DFT results

BaPd2SnSe4 (I-42m) by r2SCAN+rVV10 → mean atoms-in-molecules (AIM) basin volume for Ba 25.7 Å^3, mean atoms-in-molecules (AIM) basin volume for Pd 23.2 Å^3, mean atoms-in-molecules (AIM) basin volume for Sn 20.7 Å^3, mean atoms-in-molecules (AIM) basin volume for Se 27.8 Å^3
Ag<sub>2</sub>SnSe<sub>2</sub> (R-3m, rhombohedral) by r2SCAN → ⟨q<sub>Bader</sub>⟩(Ag) 0.28 e, ⟨q<sub>Bader</sub>⟩(Sn) 0.97 e, ⟨q<sub>Bader</sub>⟩(Se) -0.76 e
Mg<sub>4</sub>Te<sub>3</sub>S (Pmm2, orthorhombic) by r2SCAN+rVV10 shifted to the HSE06 gap → n (E ∥ a, λ = 589 nm) 2.33, index of refraction along b at a wavelength of 589 nm 2.35, refractive index n<sub>c</sub> at 589 nm 2.35
LaMnAuGe<sub>2</sub> (I-4m2, tetragonal) by r2SCAN → occupation n_5d per Au atom 9.6, mean energy of the filled gold 5d states measured from the Fermi level -5.53 eV, occupation n_4s per Ge atom 1.4, mean energy of the filled germanium 4s states measured from the Fermi level -9.25 eV, occupation n_4p per Ge atom 3.1, mean energy of the filled germanium 4p states measured from the Fermi level -3.44 eV
NaLiNpS<sub>3</sub> (P2<sub>1</sub>/m, monoclinic) by r2SCAN → unsigned on-site spin magnetic moment (Np, w/ SOC) 2.69 Bohr magnetons
La<sub>2</sub>MgPd<sub>3</sub>Ge<sub>4</sub> (P-4m2, tetragonal) by r2SCAN → minimum Pd–Ge interatomic distance 2.50 Å, minimum Mg–Ge interatomic distance 2.66 Å, minimum La–Ge interatomic distance 3.30 Å
BaSrAuSb (F-43m, cubic) by r2SCAN+rVV10 → mean atoms-in-molecules (AIM) basin volume for Ba 27.1 Å^3, mean atoms-in-molecules (AIM) basin volume for Sr 20.8 Å^3, mean atoms-in-molecules (AIM) basin volume for Au 36.4 Å^3, mean atoms-in-molecules (AIM) basin volume for Sb 45.1 Å^3
SrMgCo(PO<sub>4</sub>)<sub>2</sub> (P-1, triclinic) by r2SCAN+U shifted to the HSE06 gap → refractive index at 589 nm in a direction 33° from the b axis 1.67, n(589 nm) at 34° from c 1.69, refractive index at 589 nm for light polarized at 54° to a 1.70
CaIrGa (Imma) by r2SCAN → enthalpy of formation -0.63 eV per atom
Ag3Al5 (C2/m) by r2SCAN → Ag 4d PDOS at E<sub>F</sub> (states/eV/Ag atom) 0.067, Al 3p PDOS at E<sub>F</sub> (states/eV/Al atom) 0.25
Hg<sub>4</sub>PaI<sub>5</sub> (I4/m, tetragonal) by r2SCAN+rVV10 → ⟨q<sub>Bader</sub>⟩(Hg) 0.01 e, ⟨q<sub>Bader</sub>⟩(Pa) 2.09 e, ⟨q<sub>Bader</sub>⟩(I) -0.42 e
SrPd<sub>2</sub>Ga<sub>3</sub> (P6/mmm, hexagonal) by r2SCAN → V<sub>zz</sub> at the Sr nucleus 6.51 ×10²¹ V/m², η<sub>Q</sub>(Sr) 0.00, Sr NQCC (absolute value) 48.0 MHz, highest pure quadrupole resonance frequency of strontium 8.00 MHz, V<sub>zz</sub> at the Pd nucleus -1.22 ×10²¹ V/m², η<sub>Q</sub>(Pd) 0.00